Computed values

Within PBEsol, the band of the symmetric C-H stretch of CH2 bonded to two C (mixed with the symmetric C-H stretch of CH2 bonded to C and Si; one mode per cell) at the reacting site after the step Si-H* + Si(nPr)Cl3 → Si-Si(nPr)Cl2* + HCl on H-terminated Si(100)-(2×1) (one H per dimer atom) (1.2 nm² supercell) (remark: not checked against measurements; the product may have lower forms; rough, from few k-points) is found to have an infrared intensity (per cell, summed over both in-plane directions) of 2.3 km/mol.
The band of the O-C stretch of CH3 bonded to O (one mode per cell) at the reacting site after the step N-H* + Hf(MeCp)2Me(OMe) → N-Hf(MeCp)2(OMe)* + CH4 on β-phase Si$_3$N$_4$ (0001) surface with areal densities of 6.0 NH$_2$/nm² and 6.0 NH/nm² (1.5 nm² supercell) was studied in r²SCAN+rVV10 (remark: not checked against measurements; the product may have lower forms), where its infrared intensity (per cell, field normal to the surface) equals 1.4 km/mol.
The band of the Hf-N stretch of N bonded to two C and Hf (mixed with the rock of CH3 bonded to N; skeletal bend at N bonded to two C and Hf; the 2nd highest in wavenumber of 3 such; one mode per cell) at the reacting site after the step O-H* + Hf(NEtMe)4 → O-Hf(NEtMe)3* + HNEtMe on (OH + H)/Ge(100)-(2×1) with one pair on every dimer and all pairs oriented alike along the row (1.3 nm² supercell) was studied in rev-vdW-DF2 (remark: not checked against measurements; the product may have lower forms), where its infrared intensity (per cell, field normal to the surface) equals 0.0 km/mol.
Within PBEsol, the band of the symmetric C-H stretch of CH3 bonded to N (2 modes per cell) at the reacting site after the step O-H* + SiMe3(NMe2) → O-SiMe2(NMe2)* + CH4 on amorphous SiO$_2$ with 4.1 OH/nm² (1.5 nm² supercell) (remark: not checked against measurements; one small patch, and a learned potential made the glass; the product may have lower forms; rough, from few k-points) is found to have an infrared intensity (per cell, summed over both in-plane directions) of 38 km/mol.
Within PBEsol, the band of the skeletal bend at Hf bonded to F and six O (mixed with the Hf-O stretch of OH bonded to two Hf; skeletal bend at OH bonded to two Hf; the 4th highest in wavenumber of 4 such; one mode per cell) at the reacting site after the step O-H* + WF6 → O-WF5* + HF on hydroxylated m-HfO$_2$(-111) with 2.3 terminal and 2.3 bridging OH groups per nm² (1.3 nm² supercell) (remark: not checked against measurements; the product may have lower forms; less sure, as it couples to atoms that were held; rough, from few k-points) is found to have an infrared intensity (per cell, summed over both in-plane directions) of 86 km/mol.
Within rev-vdW-DF2, the band of the rock of CH3 bonded to Si (mixed with the antisymmetric Si-C stretch of CH3 bonded to Si; the 3rd highest in wavenumber of 3 such; 2 modes per cell) at the reacting site after the step SiMe3(NMe2) → SiMe3* + NMe2* on bare α-Al2O3(0001) (1.4 nm² cell) (remark: not checked against measurements; the product may have lower forms) is found to have an infrared intensity (per cell, field normal to the surface) of 20 km/mol.
The band of the antisymmetric Si-C stretch of CH3 bonded to Si (mixed with the rock of CH3 bonded to Si; one mode per cell) at the reacting site after the step SiMe3(NMe2) → SiMe3* + NMe2* on bare AlN(10-10) (0.9 nm² supercell) was studied in rev-vdW-DF2 (remark: not checked against measurements; the product may have lower forms), where its infrared intensity (per cell, field normal to the surface) equals 0.0 km/mol.